First-principles data

In-Ga-Zn oxide (amorphous, 3:1:1 metal atomic ratio), In atom (neighbours O at 2.04, 2.22, 2.23, 2.32 and 2.43 Å; H at 1.80 Å; nearest metal Ga at 2.93 Å; 1.8 Å from the defect) at an O vacancy holding one H (charge +1; as H on metal; the missing O was bonded to 2 In and 1 Zn; nearest metals In at 1.8 Å, Zn at 1.9 Å, In at 2.1 Å, In at 3.3 Å and Zn at 3.4 Å)
functional: HSE06 on r2SCAN geometries
remark: such values missed their lab check, which had only other elements; a learned potential made the glass; includes a lasting rearrangement of the glass
quadrupole coupling C_Q of ¹¹⁵In: -377 MHz
field-gradient asymmetry η: 0.50

amorphous In-Ga oxide (In:Ga = 1:1), In atom (bonded to 6 O; 3.80 Å from the defect) at an O vacancy holding one H (charge +1; as H on metal; the missing O was bonded to 3 In and 1 Ga; nearest metals Ga at 1.8 Å, In at 2.3 Å, In at 2.4 Å, Ga at 3.2 Å and In at 3.3 Å)
functional: LAK on r2SCAN geometries
remark: such values missed their lab check, which had only other elements; a learned potential made the glass
quadrupole coupling C_Q of ¹¹⁵In: -196 MHz

a-InGaZnO₄, In atom (neighbours O at 2.00, 2.13 and 2.15 Å; H at 1.73 Å; nearest metal Zn at 3.29 Å; 1.73 Å from the defect) at an O vacancy holding one H (charge -1; as H on metal; the missing O was bonded to 3 In and 1 Zn; nearest metals Zn at 1.5 Å, Zn at 1.7 Å, Zn at 1.8 Å, Zn at 2.4 Å and Zn at 3.2 Å)
functional: LAK on r2SCAN geometries
remark: such values missed their lab check, which had only other elements; a learned potential made the glass; metals trap two of the electrons, and in HSE06 such forms are almost never as stable as charge +1; includes a lasting rearrangement of the glass
quadrupole coupling C_Q of ¹¹⁵In: -410 MHz
field-gradient asymmetry η: 0.25

amorphous In-Zn oxide (In:Zn = 5:1), In atom (bonded to 6 O; 3.40 Å from the defect) at interstitial H (charge -1; as a hydroxyl; nearest metals In at 2.5 Å, In at 2.6 Å, In at 2.6 Å, In at 2.7 Å and In at 3.0 Å)
functional: HSE06 on r2SCAN geometries
remark: such values missed their lab check, which had only other elements; a learned potential made the glass; it may ionize in a larger cell; metals trap two of the electrons, and in HSE06 such forms are almost never as stable as charge +1; includes a lasting rearrangement of the glass
quadrupole coupling C_Q of ¹¹⁵In: 232 MHz